Simulation summary

Task: estimate the r²SCAN result for a TiNiSi2(0 0 1) slab in Pmmn (d_slab = 4.8 Å).
Answer: WF 3.87 eV

Task: estimate the GGA-PBEsol result for α-germanium.
Answer: density of electronic states g(E) within roughly 0.4 eV on either side of the Fermi level 0.037 states/eV per atom

Task: estimate the GGA-PBEsol result for a 1T-rhodium ditelluride(10-10) slab (d_slab = 10.2 Å) (remark: doubtful).
Answer: density of electronic states g(E) within roughly 0.2 eV on either side of the Fermi level 0.470 states/eV per atom

Q: What does LDA give for V_Mg^{0} (site 1 of 2) in MgZn2O3 in Cm (24 atoms per supercell) (remark: doubtful: the moment doesn't fit the electron count, so bands are partly filled on this k-mesh)?
A: The total magnetization of the cell is 1.868 Bohr magnetons and the maximum local spin moment is 0.284 Bohr magnetons.